DFT results

Formula & Symmetry & Functional & Hole effective mass (harmonic mean over directions) [m0] \\
\hline
Mg$_{2}$Cd$_{2}$SeS$_{3}$ & #44 & mBJ & 0.532 \\
Ga$_{4}$AlP$_{5}$ & #82 & LDA & 0.236 \\